Mg2Sc2Zr (0 0 1) in I4/mmm, no. 139, t_film = 11.0 Å | PBEsol | density of states within about 0.2 eV of the Fermi level 1.147 states/eV per atom